crystal, symmetry, system, theory, remark, result
K3NaCrCl6, R-3m, -, SCAN, -, density of states within about 0.4 eV of the Fermi level 0.241 states/eV per atom; spin polarisation near the Fermi level 100 %; largest spin moment on one atom 3.766 μB
monoclinic ordered Zr0.5Ti0.5GeSi, P2, -0.5% biaxial strain in the (001) plane, DFT-LDA, -, density of states within about 0.4 eV of the Fermi level 0.372 states/eV per atom
R8 Ge, R-3, "-2.25% biaxial strain in the (11-20) plane, other dimensions held", DFT (PBEsol), -, calculated band gap 0.00 eV
rhombohedral PtNiTe2, R3m, +0.8% biaxial strain in the (0001) plane, DFT (PBEsol), -, volume 20.8 Å³ per atom
tetragonal K2ZnH2Br2, P4/mmm, -, MACE-MPA-0+D3(BJ) (machine-learned potential), -, lowest optical phonon at the zone centre (negative if imaginary) -499.6 cm⁻¹
SbFeO2F2, C2/c, -1% biaxial strain in the (100) plane, SevenNet-0 (machine-learned potential), -, "energy relative to the unstrained cell 0.975 meV/atom; mean in-plane stress, positive in tension -1.136 GPa"
monoclinic ordered Hf0.5Zr0.5Si0.75Ge0.25, Pm, +2.4% biaxial strain in the (001) plane, DFT (PBEsol), -, lattice constant a 5.400 Å; lattice constant b 3.836 Å; lattice constant c 7.334 Å; density 8.183 g/cm³; mean distance to the nearest neighbour 2.617 Å; shortest distance from Zr to its first shell of neighbours 2.715 Å
trigonal ordered In0.5Ga0.5Sb, P3m1, -, PET-OMAD-S (machine-learned potential), without LO-TO splitting, top optical phonon 197 cm⁻¹
rhombohedral GaAl2B2N5, R3m, "-3.6% uniaxial strain along [0001], other dimensions held", DFT (PBE), -, mean distance to the nearest neighbour 1.688 Å; shortest distance from B to its first shell of neighbours 1.494 Å; longest distance from B to its first shell of neighbours 1.499 Å
monoclinic LiNiO2, C2/m, +3% biaxial strain in the (100) plane, DFT (PBEsol), doubtful, energy relative to the unstrained cell 11.20 meV/atom
ZnHgS2, R3m, -, r2SCAN meta-GGA, -, mean electron mass 0.10 electron masses
WS2, -, "sheet, +0.5% uniaxial strain along a shortest lattice vector", HSE06 hybrid DFT, -, calculated band gap 2.27 eV
tetragonal La2TiGaO6, P4/mmm, -, MACE-MPA-0 (machine-learned potential), -, bulk modulus 195 GPa
monoclinic ordered K0.5Li0.5HTe, Pm, -0.8% uniaxial strain along [001], PW91, -, calculated band gap 2.28 eV
Ta2Nb2CN3, I4/mmm, -1.5% biaxial strain in the (001) plane, DFT (PBEsol), -, "density of states within about 0.2 eV of the Fermi level 0.425 states/eV per atom; energy relative to the unstrained cell 13.89 meV/atom; mean in-plane stress, positive in tension -14.16 GPa"
orthorhombic CoAgCu2, Pmm2, -1.6% uniaxial strain along [001], PET-OMat-S (machine-learned potential), -, "energy relative to the unstrained cell 1.177 meV/atom; uniaxial stress, positive in tension -1.720 GPa"
Ba2HgFeS4, P4/mmm, +1% biaxial strain in the (110) plane, r2SCAN meta-GGA, -, density of states at the Fermi level 0.244 states/eV per atom; spin polarisation near the Fermi level -76.44 %; largest spin moment on one atom 2.937 μB
tetragonal ordered Mg0.6Cd0.4O, I4/mmm, -1.2% biaxial strain in the (100) plane, vdW-DF-cx, -, mean electron mass 0.23 electron masses
La2ScAlO6, P4/mmm, at 6 GPa, HSE06 hybrid DFT, -, calculated band gap 4.37 eV
orthorhombic NaGe3P3, Pmc2_1, -, HSE06@PBE, -, calculated smallest direct gap 2.001 eV
trigonal Al3P2As, P3m1, +2.4% biaxial strain in the (0001) plane, PBE0@PBE, -, calculated band gap 2.73 eV
orthorhombic ordered Hf0.5Ti0.5N, Pmmn, -, PET-MAD-S 1.6 (machine-learned potential), without LO-TO splitting, top optical phonon 574 cm⁻¹
InAlO3, R3m, -1.5% biaxial strain in the (10-10) plane, MACE-MPA-0 (machine-learned potential), without LO-TO splitting, top optical phonon 643 cm⁻¹
rhombohedral InGaO3, R3c, +1.5% biaxial strain in the (0001) plane, DFT (PBEsol), -, lattice constant a 5.346 Å; lattice constant c 13.63 Å; density 6.866 g/cm³; mean distance to the nearest neighbour 1.994 Å; shortest distance from O to its first shell of neighbours 1.959 Å; longest distance from O to its first shell of neighbours 2.263 Å
monoclinic BiFe2SbO6, Cm, -2% biaxial strain in the (100) plane, PW91, doubtful, density of states within about 0.2 eV of the Fermi level 0.182 states/eV per atom; spin polarisation near the Fermi level -19.41 %
hexagonal ordered W0.5Mo0.5N, P-6m2, -, r2SCAN meta-GGA, -, volume 10.1 Å³ per atom
hexagonal La3AgSiS7, P6_3, -1% biaxial strain in the (0001) plane, HSE06 hybrid DFT, -, calculated smallest direct gap 3.127 eV
trigonal ordered In0.5Ga0.5N, P3m1, -, SevenNet-l3i5 (machine-learned potential), -, shear modulus (Hill average) 63.99 GPa; Young's modulus (Hill average) 166.7 GPa; elastic constant C11 228.3 GPa; elastic constant C12 105.4 GPa; elastic constant C13 81.68 GPa; elastic constant C33 273.5 GPa
Ta3NbCo8, R3m, -, DFT (PBE), -, net moment 0.19 μB per atom
tetragonal Rb3NbS4, I-42m, -, MACE-MPA-0+D3(BJ) (machine-learned potential), -, energy of formation -1.18 eV per atom
rhombohedral NaCr3Al4O12, R-3, -, r2SCAN meta-GGA, -, net moment 0.35 μB per atom
LaScGeI2, -, 2D sheet, DFT (PBE), doubtful, ionization potential 4.76 eV